First-principles data

A surface O atom (bonded to Hf, and to Hf of the adsorbate; level with the adsorbate-free surface's top heavy atom) beside the adsorbed product of the step O-H* + O-HfBr3* → (O)2HfBr2* + HBr (earlier: HfBr4 binds at O-H and loses Br as HBr) on hydroxylated ($\bar{1}$11) surface of monoclinic HfO$_2$ with 2.3 terminal and 2.3 bridging OH groups per nm² (areal coverage of 0.76 per square nanometer) was studied in HSE06 ΔSCF on r²SCAN+rVV10 geometries (remark: its lab check passed, but had no case like this; the product may have lower forms), where its O 1s XPS peak position on a binding-energy scale zeroed at the adsorbate-free surface's vacuum level and calibrated with one measured line equals 534.59 eV and its E$_B$(O 1s) − E$_B$(substrate O 1s) equals -0.60 eV.

carborundum (P6$_3$mc) (4H, strained along the (0001) normal, no Poisson relaxation) was studied in r2SCAN, where its σ$_{true}$ at 1.2% tensile strain equals 6.73 GPa, its σ$_{true}$ at 3% tensile strain equals 16.1 GPa, its σ$_{true}$ at 6% tensile strain equals 29.4 GPa, its σ$_{true}$ at 9% tensile strain equals 39.5 GPa, its σ$_{true}$ at 12% tensile strain equals 46.0 GPa and its σ$_{true}$ at 15% tensile strain equals 47.9 GPa.

Within r2SCAN, an O atom (bonded to 1 In, 1 Ga and 1 Zn; 3.69 Å from the defect) at an O vacancy holding one H (charge +1; as H on metal; the missing O was bonded to 3 In; nearest metals In at 2.0 Å, In at 2.2 Å, In at 2.3 Å, Ga at 3.2 Å and Zn at 3.6 Å) in amorphous InGaZnO$_4$ with a low mass density of 4.75 g cm⁻³ (remark: such values missed their lab check; a learned potential made the glass) is found to have a ¹⁷O C_Q of 3.82 MHz and a quadrupolar asymmetry parameter η$_Q$ of 0.66.

An O atom (bonded to 1 H at 0.98 Å, 1 Si at 1.67 Å and 1 Al at 1.95 Å; bonded to the added H; 1.0 Å into the amorphous Al2O3 from the interface) at an O vacancy with added H (charge +3; 1.9 Å into the amorphous Al2O3 from the interface) in a stack of amorphous Al$_2$O$_3$ film on amorphous SiO$_2$ was studied in PBEsol ΔSCF on HSE06 geometries (remark: atoms' shifts narrowly missed their lab check; one small model of the interface; includes a wider rearrangement of the stack; atoms move off their sites; the passivant doesn't stay bonded at the defect), where its core-level shift (CLS) of O 1s from its mean binding energy inside the pristine (defect-free) amorphous Al$_2$O$_3$ equals 3.28 eV, its O 1s core-level shift in the initial-state approximation, relative to the average for atoms inside the amorphous Al$_2$O$_3$ in the absence of the defect equals 2.72 eV and its core-hole relaxation contribution to the O 1s chemical shift vs. the defect-free a-Al$_2$O$_3$ interior average equals 0.56 eV.

Within r²SCAN ΔSCF, N on O's site next to Zn on Sn's site in rutile SnO2 (P42/mnm) (charge +3, atom: O with 1 N at 1.28 Å and 2 Sn at 2.35 to 2.40 Å, 1.3 Å from the defect) (remark: such values missed their lab check) is found to have an initial-state O 1s binding-energy shift with respect to the pristine crystal of 3.75 eV.

O at the asymmetric 61.9° grain boundary (1 -5 5)/(-7 -1 1) (Σ17) in bcc Mo (lowest-energy solute arrangement identified, 5.64 per nm²) was studied in r²SCAN + Landauer transport (remark: this method missed its lab check on pure metals' clean boundaries; a lower structure may exist), where its solute-induced increase in specific grain boundary resistance equals 0.425 fΩ m², its resistance-area product equals 1.38 fΩ m², its mean electron reflection probability for incidence from the (1 $\bar{5}$ 5) grain equals 61.3 %, its mean electron reflection probability for incidence from the ($\bar{7}$ $\bar{1}$ 1) grain equals 63.4 % and its Landauer conductance per unit cross-sectional area equals 0.4528 ×10¹⁵ S/m².

A C atom (in C8H26N4Sn; bonded to 3 H and N; one of 8 alike) of reacted Sn(NMe2)4 (turned into C8H26N4Sn (with H2 from the slab, on O)) on (0001)-oriented crystalline SiO$_2$ (α-quartz) with 9.7 geminal surface hydroxyls per nm² (areal coverage of 0.70 per square nanometer) was studied in r²SCAN on r²SCAN+rVV10 geometries (remark: other products may be lower), where its ground-state QTAIM charge of C equals 0.27 e, its Bader charge of C with the core hole (hole charge included) equals -0.79 e, its adsorbate's uptake of Bader electrons in response to core ionisation (overstates the charge transfer) equals 0.10 and its initial-state ΔBE(C 1s) range across like atoms (max − min) equals 0.52 eV.

Within RPBE//r²SCAN+rVV10, the removal of one surface atom as Cu(g) on initially clean Cu(100) after adsorption of 3.9 N atoms per nm² (lateral cell area of 1.01 nm²) (remark: not checked against measurements; an upper bound) is found to have an E$_{rem}$, lowest value among the sites found, any ligands sourced from the surface of 3.44 eV.

the gas-phase reaction NbH(OEt)4 → Nb(OEt)3 + EtOH was studied in transition-state theory on ωB97M(2)//PBE0-D3(BJ) (remark: not checked against measurements; the saddle lies below the separated products), where its lg(k∞/s⁻¹) at T = 200 °C equals -8.7, its lg(k∞/s⁻¹) at T = 300 °C equals -4.8 and its lg(k∞/s⁻¹) at T = 400 °C equals -2.0.

Within ωB97X-D3(BJ), the reactant complex of the gas-phase oxidative addition RhCl3 + HCl → RhHCl4 (singlet) is found to have a total Hirshfeld charge of the reactant 1 fragment of -0.18 e.

The etch step (*N)3Si(NH2) + HF(g) → (*N)3SiF + NH3(g) (HF replacing NH2) on β-Si$_3$N$_4$(10$\bar{1}$0) with 4.5 × 10¹⁴ NH$_2$/cm² and 4.5 × 10¹⁴ NH/cm² (periodic slab with a lateral area of 1.32 nm²) was studied in r²SCAN+rVV10 (remark: the saddle covers only a later part of the step; so low a frequency is only rough), where its transition-state imaginary frequency ν‡ (lower limit) equals 114 cm-1.

interstitial O$_2$ in an amorphous In–Ga–Zn oxide with atomic ratio In:Ga:Zn = 1:3:2 (site next to a void, relaxing at q = 0 to triplet O$_2$ with no O–metal bonds) was studied in HSE06 (relaxed in HSE06) (remark: a learned potential made the glass; not checked against measurements, and a related check on crystals missed; one site in one model), where its correlation energy U equals 0.84 eV.

the gas-phase dissociation IrCl(CO)3⁺ → Ir(CO)3 + Cl⁺ was studied in ωB97M-V//ωB97X-D3(BJ) (remark: not checked against measurements), where its dissociation energy D_0 equals 8.13 eV.

Within r2SCAN, an O atom (bonded to 3 In and 1 Zn; 2.50 Å from the defect) at an O vacancy (charge +2; the missing O was bonded to 3 In; nearest metals In at 1.9 Å, In at 2.1 Å, In at 2.6 Å, Zn at 2.9 Å and Zn at 3.3 Å) in amorphous In-Zn-O with In:Zn = 1:1 (remark: such values missed their lab check; a learned potential made the glass; the sign means little, as η is near 1) is found to have a ¹⁷O C_Q of 3.07 MHz and a quadrupolar asymmetry parameter η$_Q$ of 0.98.

Within RPBE//rev-vdW-DF2, CoSi(100), Co/Si-terminated: SiH$_2$SiH$_2$* → 2 SiH$_2$* (remark: the saddle has no imaginary mode on a rigid slab) is found to have an E$_{TS}$ − E$_{IS}$, with the adsorbed reactant as initial state of 0.62 eV.

the gas-phase reaction Si(OH) → Si + OH was studied in a collision-limit estimate on CCSD(T)//PBE0-D3(BJ) (remark: not checked against measurements), where its log10 of the upper limit to the high-pressure-limit rate constant (s⁻¹) at 200 °C equals -37.5, its log10 of the upper limit to the high-pressure-limit rate constant (s⁻¹) at 300 °C equals -28.1 and its log10 of the upper limit to the high-pressure-limit rate constant (s⁻¹) at 400 °C equals -21.6.

Within HSE06, a Ge dopant on a Si site in sinoite (disilicon dinitride oxide) (charge -1, spin 1/2, about C1 symmetry, nucleus: Si with 1 O at 1.64 Å and 3 N at 1.67 to 1.73 Å, 3.01 Å from the atom with the most spin) (remark: this charge is never the stable one; the isotropic part lacks core polarization) is found to have a ²⁹Si A-tensor principal component of least magnitude of 4.82 MHz, a ²⁹Si A-tensor principal component of second-largest magnitude of 7.77 MHz and a ²⁹Si HF tensor principal value A$_{ii}$ (largest in magnitude) of 8.73 MHz.

Within r²SCAN+rVV10, hydroxylated α-Al$_2$O$_3$(0001) with 15.3 × 10¹⁴ bridging OH cm⁻² and 5.8 × 10¹⁴ adsorbed HCl cm⁻² (lateral cell area of 1.37 nm²) is found to have a mean net atomic charge (Bader) of added H with 1 Cl neighbors of 0.38 e and a mean H-Cl bond length for added hydrogen bonded to 1 Cl of 1.332 Å.

the product complex of the gas-phase reaction Hf(N(CH3)2)4 + SiH3NHSiH3 → Hf(N(SiH3)2)(N(CH3)2)3 + HN(CH3)2 (singlet; second reactant: a molecular model of an imide bridge; surface modeled: silicon nitride) was studied in PW6B95-D3(BJ)//ωB97X-D3(BJ) (remark: not checked against measurements), where its enthalpy change from the free reactants at 298 K equals -107.0 kJ mol⁻¹.

A C atom (bonded to 3 C) of gaseous isobutene (isolated molecular species) was studied in r²SCAN+rVV10, where its minimum bond distance r$_{min}$(C–C) equals 1.33 Å and its max. C-C bond distance equals 1.50 Å.

Within r²SCAN+rVV10, a C atom (in C5H13AlO; bonded to H, O and 2 C) of reacted AlMe2(OiPr) (inserted into a surface Si-Si bond) on Si(100)-(2×1):H with H–Si–Si–H dimers (areal coverage of 0.85 per square nanometer) (remark: other products may be lower) is found to have a length of the C–H bond of 1.09 Å, a length of the C–O bond of 1.50 Å, a C-C bond distance of 1.51 Å and a height above the topmost non-hydrogen atom of the adsorbate-free surface of 2.8 Å.

Interstitial Si in B3 aluminium arsenide (q = +2, defect density 1×10²⁰ cm⁻³, without phonon-carrier scattering) was studied in HSE06 (partly with r²SCAN force constants) + T-matrix and Boltzmann transport (remark: the same calculation in r2SCAN missed its lab check on dopants that give free carriers; the defect's scattering is probably a little low), where its k$_L$ (T = 200 K) equals 37.2 W/(m K), its k$_L$ (T = 400 K) equals 23.2 W/(m K) and its k$_L$ (T = 600 K) equals 17.6 W/(m K).

A C dopant on an As site in CuAu-ordered AlGaAs$_2$ (P$\bar{4}$m2) (ordered alloy) was studied in DD-RSH-CAM (remark: this method missed its lab check), where its highest stable charge state equals 0.00 e and its lowest stable charge state equals -1 e.

an La_Hf + V_O complex at the (110)-plane 180° domain wall in Pca2₁ orthorhombic Hf$_{0.5}$Zr$_{0.5}$O$_2$ (cation-ordered with planes alternating along c, tetragonal motif reversed, polar layers in registry, wall area per complex 74 Å², charge state +1, constituents at (0, 0, 0) and (0.25, -0.25, 0.25) in the nonpolar reference structure, 3-fold site on the O sublattice) was studied in PBEsol on r²SCAN+rVV10 geometries (remark: not checked against measurements; the defect changes its form as the wall passes; uncorrected for its images' field, which can attract the wall), where its magnitude of ΔE between the domains on either side of the wall equals 0.000 eV.